1. InSb-I, substitutional vanadium impurity at the indium site: HSE (remark: this method missed its lab check) only stable charge state q 0.00 e
2. cubic In$_4$AsP$_3$ (space group #215), Bi$_{\mathrm{P}}$, an ordered alloy: r2SCAN+rVV10 with HSE06 band edges only stable charge state q 0.00 e
3. sphalerite-type CdTe, Mn$_{\mathrm{Cd}}$: DD-RSH-CAM (remark: this method missed its lab check) only stable charge state q 0.00 e
4. galena (PbS) (space group Fm-3m), Co on Pb's site: HSE (remark: this method missed its lab check) only stable charge state q 0.00 e
5. inverse spinel Zn$_2$SnO$_4$ (space group #91), Ce$_{\mathrm{Sn}}$: r2SCAN with HSE06 band edges (remark: not checked against measurements) only stable charge state q 0.00 e
6. cristobalite-like GeSe$_2$ (space group #122), K$_{\mathrm{i}}$: HSE (remark: a lower state may be missing; the carriers may be the host's own; a further charge may be stable; this method missed its lab check) only stable charge state q 1 e
7. tetragonal Al$_2$SbAs (space group #115), Sc$_{\mathrm{Al}}$, an ordered alloy: r2SCAN+rVV10 with HSE06 band edges only stable charge state q 0.00 e
8. cubic In$_3$AlAs$_4$ (space group #215), Sc$_{\mathrm{Al}}$, an ordered alloy: HSE only stable charge state q 0.00 e
9. cubic InAl$_3$As$_4$ (space group #215), Gd$_{\mathrm{In}}$, an ordered alloy: r2SCAN with HSE06 band edges only stable charge state q 0.00 e
10. cubic MgZn$_3$Se$_4$ (space group #215), S$_{\mathrm{Se}}$, an ordered alloy: DD-RSH-CAM only stable charge state q 0.00 e
11. cubic Al$_8$SbAs$_7$ (space group #216), Bi$_{\mathrm{As}}$, an ordered alloy, on the 4b site with 4 Al neighbours at a mean 2.48 Å: r2SCAN with HSE06 band edges only stable charge state q 0.00 e
12. cubic Al$_4$Sb$_3$As (space group #215), In$_{\mathrm{Al}}$, an ordered alloy: HSE only stable charge state q 0.00 e